First-principles data

dhcp Au | SCAN | density of states within about 0.2 eV of the Fermi level 0.278 states/eV per atom | mean Fermi velocity 13.76 10⁵ m/s
Pb3GeSSe2Te, sheet | HSE06@PBE (remark: doubtful) | ionization potential 4.9 eV
sodium hafnium tungsten oxide Na2HfWO6 (R-3, no. 148) | GGA-PBE | energy of formation -2.6 eV per atom
Ga2Al4PAs5 (Cm), Sb substituting for As (site 1 of 5), 1 in 15 | PET-MAD-S 1.6 (machine-learned potential) | substitution energy 1.0 eV